Formula; System; Theory; Remark; Overall reaction energy per atom removed [eV]
amorphous ZrF4 (a-ZrF4); reaction Zr* + 4 F* + 4 HNMe2(g) → Zr vacancy + Zr(NMe2)4(g) + 4 HF(g) at a top Zr atom (originally bonded to 6 F), 1.39 nm² slab cell; rev-vdW-DF2//r²SCAN+rVV10; "r2SCAN+rVV10 missed its lab check on which materials etch; one site of one small amorphous model"; 7.09
SnF4(001); reaction Sn* + 4 F* + 3 SiI4(g) → Sn vacancy + SnFI3(g) + 3 SiFI3(g) at a top Sn atom (originally bonded to 6 F), 1.65 nm² cell; r²SCAN+rVV10; this method missed its lab check on which materials etch; 0.88
fluorinated monoclinic HfO2(-111), with 18.3 F per nm²; "reaction Hf* + 4 F* + 2 CO(g) → Hf vacancy + HfF4(CO)2(g) at a top Hf atom (originally bonded to 6 F; already out on the surface, 6.3 Å from its lattice site), in a rebuilt form of the surface, 1.31 nm² cell"; HSE06-D3(BJ)//r²SCAN+rVV10; "not checked against measurements; the surface has many rebuilt forms, and lower ones may exist; the surface is metastable, as it has a lower form"; 1.92
α-AlF3(01-12) at its sixfold site; reaction Al* + 3 F* + Hhfac(g) → Al vacancy + AlF2(hfac)(g) + HF(g) at a top Al atom (originally bonded to 6 F), 1.92 nm² cell; ωB97M-V//r²SCAN+rVV10; r2SCAN+rVV10 missed its lab check on which materials etch; 4.59